Computed values

Compound	Space group	System	Theory	Remark	Work function φ [eV]
BaMg2Ge2(100) surface	I4/mmm	9.2 Å thick layer	r2SCAN+SOC	-	3.04
Hf6GaBi2	P-62m	(10-10) surface, 6.6 Å film	DFT-PBEsol	-	3.93
BaPt2Zn4(100) surface	P42/mnm	3.9 Å thick layer	DFT-r2SCAN	-	4.18
IrNi(100) surface	I41/amd	5.4 Å thick layer	DFT-PBEsol	-	5.45
NbMo2Se4Te2	-	nanosheet	DFT-r2SCAN	doubtful: the cell's symmetry or starting geometry may have kept it from a lower structure	5.27
Ta3WSe8	-	neutral Se vacancy (site 3 of 4) in a sheet, 36-atom cell	DFT-HSE06	doubtful: a label or description may not fit the structure that was computed	5.59
Zr2PdAl3(10-10) surface	P63/mmc	9.2 Å thick layer	DFT-PBEsol	-	3.79
BaCaZn(101) surface	P4/nmm	11.1 Å thick layer	HSEsol	-	2.86
ordered AlAs0.5Sb0.5(010) surface	R-3m	5.7 Å thick layer	DFT-r2SCAN	-	4.13
SrPdIn(10-10) surface	P-62m	19.6 Å thick layer	DFT-HSE06	-	2.52
Mn2IrAl(110) surface	F-43m	4.1 Å thick layer	PBEsol+SOC	-	4.24
EuPdP	P63/mmc	(11-20) surface, 4.1 Å film	DFT-HSE06	-	3.61
CuSbSe	Pmn21	(100) surface, 5.7 Å film	vdW-DF-cx	-	4.56
Ca3Ga2Ge4(010) surface	C2/m	8.2 Å thick layer	DFT-HSE06	doubtful: the cells may differ in a second way, such as a distortion that only some of them made, so their differences needn't come from the stated change	3.49
SrGaN(100) surface	P4/nmm	13.2 Å thick layer	DFT-HSE06	-	2.76
V4W5(010) surface	C2/m	4.3 Å thick layer	r2SCAN+SOC	-	4.74
Ti3Ir2Ge3	P-62m	(10-10) surface, 12.2 Å film	DFT-r2SCAN	-	4.63
Ba3Rh(100) surface	Cmcm	10.6 Å thick layer	AM05	-	0.70
CaY2Ru	-	slab model of the (110) surface, thickness t ≈ 10 Å (ordered-cell indices), Mg substitution at the outermost Ca sites	DFT-HSE06	-	3.31
TiAuCuIn(110) surface	F-43m	4.5 Å thick layer	DFT-HSE06	-	4.14
IrGeSe(001) surface	P21	14.2 Å thick layer	DFT-PBEsol	-	4.74
TaNb3As2P2(010) surface	Cm	5.1 Å thick layer	DFT-PBEsol	-	4.57
CaYIr	-	slab model of the (110) surface, approx. thickness 7 Å, La instead of the outermost Ca	DFT-PBEsol	-	3.22
TaW2Mo4(110) surface	I4mm	4.5 Å thick layer	DFT-PBEsol	-	4.57